{"compound": "chalcopyrite copper aluminum selenide", "system": "neutral aluminum antisite on the selenium site (Al_Se), relative to the pure elements, supercell of 32 atoms", "method": "DFT (PBEsol)", "formation energy [eV]": 3.7}
{"compound": "MnFePtGa", "space_group": "F-43m", "system": "(110) surface, 8.5 Å film", "method": "MACE-MPA-0 (machine-learned potential)", "surface energy [J/m²]": 1.5}
{"compound": "(11-20)-oriented KScSTe surface", "space_group": "R3m, #160", "system": "6.1 Å thick film", "method": "DFT (PBE)", "surface energy [J/m²]": 0.4}
{"compound": "SnSi3S4Se4", "system": "two-dimensional crystal", "method": "HSE06@PBE", "calculated band gap [eV]": 0.9}
{"compound": "(10-10)-oriented Pd6GeSi2 surface", "space_group": "P-62m, #189", "system": "5.7 Å thick film", "method": "optB88-vdW", "work function [eV]": 4.8}
{"compound": "rutile VO2", "space_group": "P42/mnm", "method": "DFT (PBEsol)", "remark": "doubtful", "lattice constant a [Å]": 4.571, "lattice constant c [Å]": 2.744, "density [g/cm³]": 4.804, "mean distance to the nearest neighbour [Å]": 1.897, "shortest distance between two atoms [Å]": 1.897, "experiment": "a = 4.54 Å (rutile, X-ray diffraction), density = 4.65 g/cm³ (tetragonal, theoretical density)"}
{"compound": "ZnAl2Se4", "space_group": "I-4", "system": "neutral Zn vacancy, 35-atom cell", "method": "DFT (PBE)", "net spin moment of the cell [μB]": 2, "largest spin moment on one atom [μB]": 0.221}
{"compound": "Ni2AuSn", "space_group": "Fm-3m, #225", "system": "neutral gold vacancy defect (Vac_Au), periodic cell with 32 atoms", "method": "DFT (PBEsol)", "mean outward shift of the defect site's first shell of neighbours [Å]": -0.050, "largest shift of a host atom [Å]": 0.050}